- AlCu4Ca2Ge3 (C222, #21), Mn-on-Cu substitution (MnCu) (site 3 of 3), 1 out of 12: r²SCAN substitutional energy 0.57 eV
- (010)-oriented PdYGe2 surface (P21/m, #11), 8.5 Å thick: PBEsol electronic DOS in a window of about ±0.2 eV centered on the Fermi energy 0.480 states/eV per atom
- Hf2Sn3S9Se (Cm), sheet, 1 layer: HSEsol computed smallest valence-to-conduction band gap at the same k-point 2.130 eV
- TiFe3Bi3PbO12 (P1, #1), neutral vacant O site (VO) (site 12 of 12), supercell size: 40 atoms, reference: pure elements: mBEEF (remark: not the ground state; doubtful: it includes the strain energy of another functional's geometry) energy of formation 3.95 eV